DFT results

With r²SCAN, we obtain for a C_N-C_Si pair in β-Si3N4 (charge state +1, at the N site with 3 Si neighbors at 1.73 Å) (remark: such values missed their lab check; the frozen core may make Si's shifts 10 to 20% too large) an initial-state Si 2p core-level binding-energy shift relative to the perfect crystal, averaged over 2 atoms 3.5 Å from the defect center of 0.95 eV. Calculations on the Ga_Si defect in Si (net charge -1 e) with r²SCAN (remark: such values missed their lab check; one k-point can split like atoms by about 0.3 eV; the frozen core may make Si's shifts 10 to 20% too large) yield an initial-state Si 2p core-level binding-energy shift relative to the perfect crystal, averaged over 4 atoms 2.4 Å from the defect center of -0.69 eV and an initial-state Si 2p core-level binding-energy shift relative to the perfect crystal, averaged over 12 atoms 3.9 Å from the defect center of -0.33 eV. Calculations on the Al_Si defect in 4H-SiC (4H host, defect of charge -1 at the Si site having 4 C atoms between 1.89 and 1.90 Å away) with r²SCAN (remark: such values missed their lab check; the frozen core may make Si's shifts 10 to 20% too large) yield an initial-state Si 2p core-level binding-energy shift relative to the perfect crystal, averaged over 11 atoms 3.1 Å from the defect center of -0.48 eV. With r²SCAN, we obtain for the C_i defect in alpha-quartz SiO2 (net charge 0 e) (remark: such values missed their lab check; the frozen core may make Si's shifts 10 to 20% too large) an initial-state Si 2p core-level binding-energy shift relative to the perfect crystal (single atom 2.2 Å from the defect center, lower value of the 2 inequivalent sites at that distance) of -0.46 eV, an initial-state Si 2p core-level shift (CLS, binding-energy scale) from pristine bulk for one atom in the shell 2.2 Å from the defect center, higher in value of the shell's 2 site classes of -0.40 eV, an initial-state Si 2p core-level shift ΔEB with respect to the perfect crystal for the atom at 3.2 Å from the defect centre of -0.03 eV and an initial-state Si 2p core-level shift ΔEB with respect to the perfect crystal for the atom at 3.6 Å from the defect centre of -0.06 eV.